According to MS1, orthorhombic Zr8C5N (Immm) (remark: doubtful: it includes the strain energy of another functional's geometry) has a mixing energy relative to Zr4N3 and Zr4C3 in the Cmmm structure of -12.18 meV atom⁻¹. According to PET-OMAD-S (machine-learned potential), orthorhombic Zr4C2N (Cmmm) has a mixing energy relative to Zr4N3 and Zr4C3 in the Cmmm structure of 1.078 meV atom⁻¹.